Calculated properties

Q: What does r2SCAN-D4/SMD//B3LYP-D4 give for the aqueous oxidation of the Si-Si bond of SiH(OH)₂-SiH₃ (a silicon cluster model) by peracetic acid with HF (3 additional explicit water molecules, 1 M preassociated etchant, stepwise oxidation) (remark: this method missed its lab check; the change with temperature is unreliable)?
A: The log10(k_Eyring/s⁻¹) per bond at 80 °C with 1 mol/L pre-associated etchant is 3.6.

Q: What does r2SCAN-D4/SMD//B3LYP-D4 give for the cleavage of the Si–H bond in the silicon cluster model Si(SiH₃)₃–H by HF in aqueous solution (6 added explicit waters, c(etchant) = 1 mol/L, along the associative path) (remark: this method missed its lab check; the change with temperature is unreliable)?
A: The log10 of the Eyring rate constant per bond (s⁻¹) at 80 °C and 1 M etchant is -1.0.

Task: estimate the LC-ωPBE-D3(BJ)/SMD//B3LYP-D4 result for the aqueous cleavage of the Ga-As bond of Ga(OH)2(H2O)-AsH2 (a cluster model of GaAs) by HF (1 further explicit water, etchant at 1 mol/L, a path on which the metal first binds the new group) (remark: this method missed its lab check; the change with temperature is unreliable; the metal has fewer neighbors than in many solids, so may react far more easily than its film; the metal may hold too few waters; ωB97M-V's barriers on metals are below measured ones).
Answer: log10 of the Eyring rate constant per bond (s⁻¹) at 80 °C and 1 M etchant 3.9

Task: estimate the ωB97M-V/C-PCM//B3LYP-D4 result for the aqueous cleavage of the Nb-O bond of NbO(OH)2-ONbO(OH)2 (a cluster model of Nb2O5) by HF with H3O⁺ (3 further explicit waters, etchant at 1 mol/L, its parts already together, a path on which the metal first binds the new group) (remark: this method missed its lab check; the change with temperature is unreliable; the metal has fewer neighbors than in many solids, so may react far more easily than its film; the metal may hold too few waters; ωB97M-V's barriers on metals are below measured ones; forms with a further bridge, which can be much lower, were left out).
Answer: log10(k_Eyring/s⁻¹) per bond at 80 °C with 1 mol/L pre-associated etchant 6.8

Task: estimate the LC-ωPBE-D3(BJ)/SMD//B3LYP-D4 result for the reaction of Si(SiH₃)₂F-SiH₃ with H₂O₂/NH₃ in water (Si-Si bond oxidation, silicon cluster model) (3 additional explicit water molecules, 1 M preassociated etchant, stepwise oxidation) (remark: this method missed its lab check; the change with temperature is unreliable).
Answer: log10(k_Eyring/s⁻¹) per bond at 80 °C with 1 mol/L pre-associated etchant 3.6

Task: estimate the ωB97M-V/C-PCM//B3LYP-D4 result for silicon-germanium bond oxidation by an aqueous etchant of H₂O₂ plus HF in the Si(GeH₃)₂(OH)-GeH₃ cluster used to model SiGe (3 additional explicit water molecules, 1 M preassociated etchant, stepwise oxidation) (remark: this method missed its lab check; the change with temperature is unreliable; a structure keeps a stray imaginary mode; ωB97M-V's barriers for Ge and SiGe are far above those from measured etch rates).
Answer: log10(k_Eyring/s⁻¹) per bond at 80 °C with 1 mol/L pre-associated etchant -3.3

Q: What does PBE0-D3(BJ)/SMD//B3LYP-D4 give for the aqueous cleavage of the Si-O bond of Si(OH)3-OC2H5 (a cluster model of deposited SiO2) by HF with H3O⁺ (extra explicit H2O: 3, etchant: 1 mol/L, preassociated, mechanism: associative) (remark: this method missed its lab check; the change with temperature is unreliable)?
A: The log10(k_Eyring/s⁻¹) per bond at 80 °C with 1 mol/L pre-associated etchant is 1.7.

Task: estimate the PBE0-D3(BJ)/SMD//B3LYP-D4 result for Si-Si scission of SiH(OH)-SiH₂ in the ring SiH(OH)(SiH₂)₅ by OH⁻, aqueous phase, a-Si cluster model (3 added explicit waters, c(etchant) = 1 mol/L, along the associative path) (remark: this method missed its lab check; the change with temperature is unreliable).
Answer: log10 of the Eyring rate constant per bond (s⁻¹) at 80 °C and 1 M etchant 3.6

Q: What does LC-ωPBE-D3(BJ)/SMD//B3LYP-D4 give for the aqueous-phase hydrolysis of the Si-Ge linkage by water in the Si(OH)₂F-GeH₃ cluster representing SiGe (associative mechanism, in pure water, 3 extra water molecules treated explicitly) (remark: this method missed its lab check; the change with temperature is unreliable; ωB97M-V's barriers for Ge and SiGe are far above those from measured etch rates)?
A: The decadic logarithm of the Eyring–Polanyi rate per bond in s⁻¹ at 80 °C in neat water is -1.4 and the decadic logarithm of the Eyring–Polanyi rate per bond in s⁻¹ at 160 °C in neat water is -0.4.

Task: estimate the r2SCAN-D4/SMD//B3LYP-D4 result for the aqueous oxidation of the Si-Ge bond of Si(GeH3)(OH)2-GeH3 (a cluster model of SiGe) by HO2⁻ (6 further explicit waters, etchant at 1 mol/L, multistep oxidation) (remark: this method missed its lab check; the change with temperature is unreliable; ωB97M-V's barriers for Ge and SiGe are far above those from measured etch rates).
Answer: log10 of the Eyring rate constant per bond (s⁻¹) at 80 °C and 1 M etchant 6.7

Task: estimate the LC-ωPBE-D3(BJ)/SMD//B3LYP-D4 result for the aqueous oxidation of the Si-Ge bond of Si(GeH3)(OH)F-GeH3 (a cluster model of SiGe) by peracetic acid (3 further explicit waters, etchant at 1 mol/L, multistep oxidation) (remark: this method missed its lab check; the change with temperature is unreliable; ωB97M-V's barriers for Ge and SiGe are far above those from measured etch rates).
Answer: log10 of the Eyring rate constant per bond (s⁻¹) at 80 °C and 1 M etchant -1.2

Q: What does ωB97M-V/C-PCM//B3LYP-D4 give for OH⁻-induced splitting of MoO₂(OH)-OMoO₂OH (MoO₃ model cluster) at its Mo–O bond under aqueous conditions (2 more waters included explicitly, 1 mol dm⁻³ etchant, proceeds by hydrolysis) (remark: this method missed its lab check; the change with temperature is unreliable; the metal has fewer neighbors than in many solids, so may react far more easily than its film; the metal may hold too few waters; ωB97M-V's barriers on metals are below measured ones; forms with a further bridge, which can be much lower, were left out)?
A: The log10 of the Eyring rate constant per bond (s⁻¹) at 80 °C and 1 M etchant is 10.7.

Task: estimate the LC-ωPBE-D3(BJ)/SMD//B3LYP-D4 result for the aqueous cleavage of the Ge-O bond of Ge(GeH3)(OH)2-OGeH3 (a cluster model of germanium's native oxide) by acid hydrolysis with H3O⁺ (3 further explicit waters, etchant at 1 mol/L, associative path) (remark: this method missed its lab check; the change with temperature is unreliable; probably too high, as the hydronium must stay beside the bond).
Answer: log10 of the Eyring rate constant per bond (s⁻¹) at 80 °C and 1 M etchant 4.2 and log10 of the Eyring rate constant per bond (s⁻¹) at 160 °C and 1 M etchant 3.8

Task: estimate the ωB97M-V/C-PCM//B3LYP-D4 result for the aqueous cleavage of the Sc-O bond of ScCl2(H2O)-OSc(OH)2(H2O) (a cluster model of Sc2O3) by F⁻ (3 further explicit waters, etchant at 1 mol/L, a path on which the metal first binds the new group) (remark: this method missed its lab check; the change with temperature is unreliable; another path, with a much lower barrier, may be taken instead; the metal has fewer neighbors than in many solids, so may react far more easily than its film; the metal may hold too few waters; ωB97M-V's barriers on metals are below measured ones; forms with a further bridge, which can be much lower, were left out).
Answer: log10 of the Eyring rate constant per bond (s⁻¹) at 80 °C and 1 M etchant 4.1

Q: What does r2SCAN-D4/SMD//B3LYP-D4 give for the aqueous cleavage of the Si-Si bond of Si(OH)₂-Si on an edge of a ten-atom silicon cage capped with H, as on a (100) face (a cluster model of silicon), by water (helped by H₃PO₄) (3 added explicit waters, c(etchant) = 1 mol/L, along the associative path) (remark: this method missed its lab check; the change with temperature is unreliable)?
A: The log10 of the Eyring rate constant per bond (s⁻¹) at 80 °C and 1 M etchant is -0.3 and the log10 of the Eyring rate constant per bond (s⁻¹) at 160 °C and 1 M etchant is 0.0.

Q: What does r2SCAN-D4/SMD//B3LYP-D4 give for aqueous Si–N cleavage of the Si(OH)₃-NHSi(OH)₃ cluster model of SiN_x with water as the reactant and NH₃ as the promoter (3 added explicit waters, c(etchant) = 1 mol/L, along the associative path) (remark: this method missed its lab check; the change with temperature is unreliable; ωB97M-V's Si-N barriers are far below those from measured etch rates)?
A: The log10 of the Eyring rate constant per bond (s⁻¹) at 80 °C and 1 M etchant is 4.4.

Q: What does ωB97M-V/C-PCM//B3LYP-D4 give for the aqueous cleavage of the Si-N bond of Si(NH2)3-NH2 (a cluster model of silicon nitride) by water (1 further explicit water, in pure water, associative path) (remark: this method missed its lab check; the change with temperature is unreliable; ωB97M-V's Si-N barriers are far below those from measured etch rates)?
A: The decadic logarithm of the Eyring–Polanyi rate per bond in s⁻¹ at 80 °C in neat water is -2.4 and the decadic logarithm of the Eyring–Polanyi rate per bond in s⁻¹ at 160 °C in neat water is -1.0.

Task: estimate the r2SCAN-D4/SMD//B3LYP-D4 result for oxidation in aqueous solution of the Si-Si bond in SiH₂-Si on an edge of a ten-silicon-atom cage capped with H, mimicking a (100) face, by CH3C(O)OOH together with HF (3 additional explicit water molecules, 1 M preassociated etchant, stepwise oxidation) (remark: this method missed its lab check; the change with temperature is unreliable).
Answer: log10(k_Eyring/s⁻¹) per bond at 80 °C with 1 mol/L pre-associated etchant -4.9

Task: estimate the r2SCAN-D4/SMD//B3LYP-D4 result for the HfF₃-NH₂ + HF₂⁻ reaction in water (Hf–N cleavage, cluster model of an oxidized Hf nitride surface) (3 extra explicit H2O, [etchant] = 1 M, incoming ligand coordinates to the metal first) (remark: this method missed its lab check; the change with temperature is unreliable; the metal has fewer neighbors than in many solids, so may react far more easily than its film; the metal may hold too few waters; ωB97M-V's barriers on metals are below measured ones).
Answer: log10 of the Eyring rate constant per bond (s⁻¹) at 80 °C and 1 M etchant 6.1

Q: What does PBE0-D3(BJ)/SMD//B3LYP-D4 give for the aqueous cleavage of the Si-O bond of Si(CH3)(OH)2-OSi(OH)3 (a cluster model of a low-k organosilicate) by H2F3⁻ (3 further explicit waters, etchant at 1 mol/L, associative path) (remark: this method missed its lab check; the change with temperature is unreliable)?
A: The log10 of the Eyring rate constant per bond (s⁻¹) at 80 °C and 1 M etchant is 1.9.

Q: What does LC-ωPBE-D3(BJ)/SMD//B3LYP-D4 give for HF₂⁻-induced splitting of Si(OH)₃-Ge(GeH₃)₃ (SiGe model cluster) at its Si–Ge bond under aqueous conditions (3 added explicit waters, c(etchant) = 1 mol/L, along the associative path) (remark: this method missed its lab check; the change with temperature is unreliable; ωB97M-V's barriers for Ge and SiGe are far above those from measured etch rates)?
A: The log10 of the Eyring rate constant per bond (s⁻¹) at 80 °C and 1 M etchant is 2.6.

Q: What does ωB97M-V/C-PCM//B3LYP-D4 give for the aqueous reaction in which the HO₂⁻ anion oxidizes the silicon–germanium bond of the SiGe model cluster SiH₂(GeH₃)-GeH₃ (stepwise oxidative pathway, 1 M etchant, 6 added explicit waters) (remark: this method missed its lab check; the change with temperature is unreliable; ωB97M-V's barriers for Ge and SiGe are far above those from measured etch rates)?
A: The log10 of the Eyring rate constant per bond (s⁻¹) at 80 °C and 1 M etchant is 4.1.

Task: estimate the PBE0-D3(BJ)/SMD//B3LYP-D4 result for hydrolytic cleavage of the silicon–germanium bond of the SiGe model compound Si(OH)₃-GeH₃ facilitated by aqueous NH₃ (3 added explicit waters, c(etchant) = 1 mol/L, along the associative path) (remark: this method missed its lab check; the change with temperature is unreliable; ωB97M-V's barriers for Ge and SiGe are far above those from measured etch rates).
Answer: log10 of the Eyring rate constant per bond (s⁻¹) at 80 °C and 1 M etchant 2.0

Q: What does r2SCAN-D4/SMD//B3LYP-D4 give for the aqueous Si(OH)₂F-OSi(OH)₃ + HF reaction (Si–O cleavage, SiO₂ cluster model) (1 further explicit water, etchant at 1 mol/L, associative path) (remark: this method missed its lab check; the change with temperature is unreliable)?
A: The log10 of the Eyring rate constant per bond (s⁻¹) at 80 °C and 1 M etchant is 4.7.